monoclinic zirconium molybdate (C2/c) | r2SCAN shifted to the HSE06 gap | photon energy at which the direct absorption coefficient reaches 1 μm⁻¹: 4.52 eV | computed energy difference ΔE (absorption onset minus band gap): 0.17 eV | photon energy at which the direct absorption coefficient reaches 10 μm⁻¹: 4.77 eV | α_dir(589 nm): 0.00 per μm | ideal solar conversion efficiency of a 0.5 micron thick PV cell without phonon-assisted absorption: 0.0 %
CsPbLaO3 (P2_1/m) | r2SCAN+rVV10 shifted to the HSE06 gap | photon energy at which the direct absorption coefficient reaches 1 μm⁻¹: 3.87 eV | computed energy difference ΔE (absorption onset minus band gap): 0.11 eV | photon energy at which the direct absorption coefficient reaches 10 μm⁻¹: 4.36 eV | α_dir(589 nm): 0.00 per μm | ideal solar conversion efficiency of a 0.5 micron thick PV cell without phonon-assisted absorption: 0.1 %
Na2Co2B12O21 (C2/c) | r2SCAN+U shifted to the HSE06 gap | photon energy at which the direct absorption coefficient reaches 1 μm⁻¹: 5.09 eV | computed energy difference ΔE (absorption onset minus band gap): 0.23 eV | photon energy at which the direct absorption coefficient reaches 10 μm⁻¹: 8.17 eV | α_dir(589 nm): 0.00 per μm | ideal solar conversion efficiency of a 0.5 micron thick PV cell without phonon-assisted absorption: 0.0 %
K4Na2Fe(HF2)3F6 (P2) | r2SCAN+U shifted to the HSE06 gap | photon energy at which the direct absorption coefficient reaches 1 μm⁻¹: 6.43 eV | computed energy difference ΔE (absorption onset minus band gap): 1.13 eV | photon energy at which the direct absorption coefficient reaches 10 μm⁻¹: 6.67 eV | α_dir(589 nm): 0.00 per μm | ideal solar conversion efficiency of a 0.5 micron thick PV cell without phonon-assisted absorption: 0.0 %
CsZn2InCl8 (R-3) | r2SCAN+rVV10 shifted to the HSE06 gap | photon energy at which the direct absorption coefficient reaches 1 μm⁻¹: 4.11 eV | computed energy difference ΔE (absorption onset minus band gap): 0.17 eV | photon energy at which the direct absorption coefficient reaches 10 μm⁻¹: 4.94 eV | α_dir(589 nm): 0.00 per μm | ideal solar conversion efficiency of a 0.5 micron thick PV cell without phonon-assisted absorption: 0.0 %
RbTiNbO5 (Pnma) | r2SCAN shifted to the HSE06 gap | photon energy at which the direct absorption coefficient reaches 1 μm⁻¹: 4.64 eV | computed energy difference ΔE (absorption onset minus band gap): 0.22 eV | photon energy at which the direct absorption coefficient reaches 10 μm⁻¹: 5.00 eV | α_dir(589 nm): 0.00 per μm | ideal solar conversion efficiency of a 0.5 micron thick PV cell without phonon-assisted absorption: 0.0 %
SbF4 (P2_1/c) | r2SCAN+rVV10 shifted to the HSE06 gap | photon energy at which the direct absorption coefficient reaches 1 μm⁻¹: 5.13 eV | computed energy difference ΔE (absorption onset minus band gap): 0.24 eV | photon energy at which the direct absorption coefficient reaches 10 μm⁻¹: 5.66 eV | α_dir(589 nm): 0.00 per μm | ideal solar conversion efficiency of a 0.5 micron thick PV cell without phonon-assisted absorption: 0.0 %
BaCuFeF7 (C2) | r2SCAN+U shifted to the HSE06 gap | photon energy at which the direct absorption coefficient reaches 1 μm⁻¹: 4.32 eV | computed energy difference ΔE (absorption onset minus band gap): 0.07 eV | photon energy at which the direct absorption coefficient reaches 10 μm⁻¹: 5.69 eV | α_dir(589 nm): 0.00 per μm | ideal solar conversion efficiency of a 0.5 micron thick PV cell without phonon-assisted absorption: 0.0 %
C28H34Cl4Cu2N4O2 (P1) | r2SCAN+rVV10 shifted to the HSE06 gap | photon energy at which the direct absorption coefficient reaches 1 μm⁻¹: 2.88 eV | computed energy difference ΔE (absorption onset minus band gap): 0.02 eV | photon energy at which the direct absorption coefficient reaches 10 μm⁻¹: 3.66 eV | α_dir(589 nm): 0.00 per μm | ideal solar conversion efficiency of a 0.5 micron thick PV cell without phonon-assisted absorption: 3.6 %
NaAgP2O6 (C2/c) | r2SCAN shifted to the HSE06 gap | photon energy at which the direct absorption coefficient reaches 1 μm⁻¹: 5.49 eV | computed energy difference ΔE (absorption onset minus band gap): 0.88 eV | photon energy at which the direct absorption coefficient reaches 10 μm⁻¹: 7.27 eV | α_dir(589 nm): 0.00 per μm | ideal solar conversion efficiency of a 0.5 micron thick PV cell without phonon-assisted absorption: 0.0 %
Sr6N3I2Cl (P-3m1) | r2SCAN+rVV10 shifted to the HSE06 gap | photon energy at which the direct absorption coefficient reaches 1 μm⁻¹: 2.89 eV | computed energy difference ΔE (absorption onset minus band gap): 0.03 eV | photon energy at which the direct absorption coefficient reaches 10 μm⁻¹: 3.62 eV | α_dir(589 nm): 0.00 per μm | ideal solar conversion efficiency of a 0.5 micron thick PV cell without phonon-assisted absorption: 5.8 %
C10H11ClO4S (P21) | r2SCAN+rVV10 shifted to the HSE06 gap | photon energy at which the direct absorption coefficient reaches 1 μm⁻¹: 5.05 eV | computed energy difference ΔE (absorption onset minus band gap): 0.01 eV | photon energy at which the direct absorption coefficient reaches 10 μm⁻¹: 5.07 eV | α_dir(589 nm): 0.00 per μm | ideal solar conversion efficiency of a 0.5 micron thick PV cell without phonon-assisted absorption: 0.0 %
Li3Y3ZrO8 (C222) | r2SCAN shifted to the HSE06 gap | photon energy at which the direct absorption coefficient reaches 1 μm⁻¹: 6.23 eV | computed energy difference ΔE (absorption onset minus band gap): 0.32 eV | photon energy at which the direct absorption coefficient reaches 10 μm⁻¹: 6.72 eV | α_dir(589 nm): 0.00 per μm | ideal solar conversion efficiency of a 0.5 micron thick PV cell without phonon-assisted absorption: 0.0 %
BaEr2CoO5 (Pnma) | r2SCAN+U shifted to the HSE06 gap (remark: 4f levels left out) | photon energy at which the direct absorption coefficient reaches 1 μm⁻¹: 4.02 eV | computed energy difference ΔE (absorption onset minus band gap): 0.13 eV | photon energy at which the direct absorption coefficient reaches 10 μm⁻¹: 5.30 eV | α_dir(589 nm): 0.00 per μm | ideal solar conversion efficiency of a 0.5 micron thick PV cell without phonon-assisted absorption: 0.0 %
C19H15BrO3 (P-1) | r2SCAN+rVV10 shifted to the HSE06 gap | photon energy at which the direct absorption coefficient reaches 1 μm⁻¹: 3.06 eV | computed energy difference ΔE (absorption onset minus band gap): 0.03 eV | photon energy at which the direct absorption coefficient reaches 10 μm⁻¹: 3.21 eV | α_dir(589 nm): 0.00 per μm | ideal solar conversion efficiency of a 0.5 micron thick PV cell without phonon-assisted absorption: 3.9 %
C4H7N3O3 (P2_1/c) | r2SCAN+rVV10 shifted to the HSE06 gap | photon energy at which the direct absorption coefficient reaches 1 μm⁻¹: 5.57 eV | computed energy difference ΔE (absorption onset minus band gap): 0.28 eV | photon energy at which the direct absorption coefficient reaches 10 μm⁻¹: 6.22 eV | α_dir(589 nm): 0.00 per μm | ideal solar conversion efficiency of a 0.5 micron thick PV cell without phonon-assisted absorption: 0.0 %
Rb3Pr2NdO6 (C2/m) | r2SCAN shifted to the HSE06 gap (remark: 4f levels left out) | photon energy at which the direct absorption coefficient reaches 1 μm⁻¹: 4.86 eV | computed energy difference ΔE (absorption onset minus band gap): 0.06 eV | photon energy at which the direct absorption coefficient reaches 10 μm⁻¹: 5.26 eV | α_dir(589 nm): 0.00 per μm | ideal solar conversion efficiency of a 0.5 micron thick PV cell without phonon-assisted absorption: 0.0 %
C7H12Cl3NO4S (P-1) | r2SCAN+rVV10 shifted to the HSE06 gap | photon energy at which the direct absorption coefficient reaches 1 μm⁻¹: 4.00 eV | computed energy difference ΔE (absorption onset minus band gap): 0.06 eV | photon energy at which the direct absorption coefficient reaches 10 μm⁻¹: 4.68 eV | α_dir(589 nm): 0.00 per μm | ideal solar conversion efficiency of a 0.5 micron thick PV cell without phonon-assisted absorption: 0.0 %
BaCN2 (barium cyanamide) (Pnma) | r2SCAN shifted to the HSE06 gap | photon energy at which the direct absorption coefficient reaches 1 μm⁻¹: 5.29 eV | computed energy difference ΔE (absorption onset minus band gap): 0.86 eV | photon energy at which the direct absorption coefficient reaches 10 μm⁻¹: 5.44 eV | α_dir(589 nm): 0.00 per μm | ideal solar conversion efficiency of a 0.5 micron thick PV cell without phonon-assisted absorption: 0.0 %
GdCoTeO6 (P-31c) | r2SCAN+U shifted to the HSE06 gap | photon energy at which the direct absorption coefficient reaches 1 μm⁻¹: 4.62 eV | computed energy difference ΔE (absorption onset minus band gap): 0.03 eV | photon energy at which the direct absorption coefficient reaches 10 μm⁻¹: 4.84 eV | α_dir(589 nm): 0.00 per μm | ideal solar conversion efficiency of a 0.5 micron thick PV cell without phonon-assisted absorption: 0.0 %
C28H26Mn2N4O10 (P-1) | r2SCAN+rVV10 shifted to the HSE06 gap | photon energy at which the direct absorption coefficient reaches 1 μm⁻¹: 3.58 eV | computed energy difference ΔE (absorption onset minus band gap): 0.89 eV | photon energy at which the direct absorption coefficient reaches 10 μm⁻¹: 4.81 eV | α_dir(589 nm): 0.00 per μm | ideal solar conversion efficiency of a 0.5 micron thick PV cell without phonon-assisted absorption: 1.6 %
C13H6F5NO2 (P-1) | r2SCAN+rVV10 shifted to the HSE06 gap | photon energy at which the direct absorption coefficient reaches 1 μm⁻¹: 3.61 eV | computed energy difference ΔE (absorption onset minus band gap): 0.06 eV | photon energy at which the direct absorption coefficient reaches 10 μm⁻¹: 3.73 eV | α_dir(589 nm): 0.00 per μm | ideal solar conversion efficiency of a 0.5 micron thick PV cell without phonon-assisted absorption: 0.8 %
CsPaH2Br8 (P-1) | r2SCAN+rVV10 shifted to the HSE06 gap | photon energy at which the direct absorption coefficient reaches 1 μm⁻¹: 3.68 eV | computed energy difference ΔE (absorption onset minus band gap): 0.24 eV | photon energy at which the direct absorption coefficient reaches 10 μm⁻¹: 3.78 eV | α_dir(589 nm): 0.00 per μm | ideal solar conversion efficiency of a 0.5 micron thick PV cell without phonon-assisted absorption: 0.8 %
AlAsO4 (Cmmm) | r2SCAN shifted to the HSE06 gap | photon energy at which the direct absorption coefficient reaches 1 μm⁻¹: 4.41 eV | computed energy difference ΔE (absorption onset minus band gap): 0.83 eV | photon energy at which the direct absorption coefficient reaches 10 μm⁻¹: 5.82 eV | α_dir(589 nm): 0.00 per μm | ideal solar conversion efficiency of a 0.5 micron thick PV cell without phonon-assisted absorption: 0.0 %